- perovskite superlattice with BaTiO3 and BaZrO3 layered parallel to the (111) plane, repeating sequence of 1 then 1 cation planes, unstressed cell: DFT-PBEsol (remark: not checked against measurements) ΔE vs. 0.5 BaTiO3 (perovskite) + 0.5 BaZrO3 (perovskite) -3.2 meV per formula unit